Computed values

1. Al(CH3)2Cl adsorbed on Al/Sc-terminated Al3Sc(111) precovered with 2.5 (MeCp) per nm², slab cell with a surface area of 2.03 nm²: r2SCAN+rVV10//rev-vdW-DF2 (remark: the same calculation in rev-vdW-DF2 missed its lab check on clean surfaces; the surface itself rearranges; the layer rearranges into a higher form than its reference, and a lower one may exist; may include a further rebuilding of the surface) E_ads (negative if bound) -1.05 eV
2. alpha-quartz SiO2 [P3221], Ge on Si's site next to Zr on Si's site, charge -1, spin 1/2, about C1 symmetry, nucleus: Zr with 5 O at 1.92 to 2.57 Å, part of the defect, 3.15 Å from the atom with the most spin: DD-PBE0 on HSE06 geometries (remark: a lower, rearranged state exists) C_Q(⁹¹Zr) 71.3 MHz, atomic spin population (Voronoi partitioning) 0.001 electrons
3. bare Si(100), with buckled dimers (p(2×2)), gain peak (mostly the antisymmetric N-C stretch of CH3 bonded to N; the higher in wavenumber of 2 such) in the infrared difference spectrum (after less before, reacting groups only, field normal to the surface, 20 cm-1 line width) of the step HfCp(NMe2)3 → Hf(C5H5)(NMe2)2* + NMe2*, 1.2 nm² cell: r2SCAN+rVV10 (remark: the product may have lower forms) harmonic frequency 1180 cm^-1
4. amorphous LaAlO3, reaction La-O + H2 → La-H + H-O of one molecule with one La-O bond, at one 2.22 Å bond picked for a low product, with the attacked La bonded to 6 O, and the leaving O to 3 La at angles of 118° and 127° to the bond, with the molecule beside it, before it reacts: r2SCAN+rVV10 (remark: a learned potential made the glass) d(La–O) between the attacked and leaving atoms 2.22 angstrom, d(La–H) between the attacked atom and the attacking atom from the molecule 2.59 angstrom, d(H_attacking–H_transferred) 0.76 angstrom, O(leaving)–H(transferred) distance 2.65 angstrom